First-principles data

We ran HSE06 on Mg at the Si position in 3C-carborundum in #216 (3C polytype, charge 0, spin 1, about C3v symmetry, nucleus: C with 4 Si at 1.88 to 1.89 Å, 2.92 Å from the atom with the most spin, mean of 3 alike) and found that its A(¹³C) principal value (smallest in magnitude) is 1.59 MHz, its middle principal component of the carbon-13 HFC tensor (ordered by magnitude) is 1.68 MHz, its largest-magnitude principal value of the ¹³C hyperfine tensor is 7.83 MHz and its part of the ¹³C hyperfine constant a_iso due to core-electron spin polarization is -2.17 MHz.